compound	space group	case	functional	thermopower S with 1e+18 carriers/cm³ at 300 K [μV K⁻¹]	thermopower S with 1e+19 carriers/cm³ at 300 K [μV K⁻¹]	thermopower S with 1e+20 carriers/cm³ at 300 K [μV K⁻¹]	thermopower S with 1e+21 carriers/cm³ at 300 K [μV K⁻¹]
Ba$_{2}$SrIn$_{2}$As$_{4}$	C2/m	holes	HSE06 + SOC	502	305	122	44